We ran HSE06 on r²SCAN geometries on an O atom (of a hydroxyl; neighbours Ga at 2.09 Å (which has 5 O), Ga at 2.10 Å (5 O), Zn at 2.15 Å (4 O); H at 0.968 Å; 0.97 Å from the defect) at interstitial H (charge +1; as a hydroxyl; nearest metals Ga at 2.4 Å, Ga at 2.5 Å, Ga at 2.5 Å, Ga at 2.6 Å and Zn at 2.8 Å) in amorphous InGaZnO4 of low density (5.24 g/cm³) (remark: such values missed their lab check; a learned potential made the glass) and found that its ¹⁷O quadrupole coupling constant (C_Q) is -6.01 MHz and its asymmetry parameter of the nuclear quadrupole interaction is 0.67.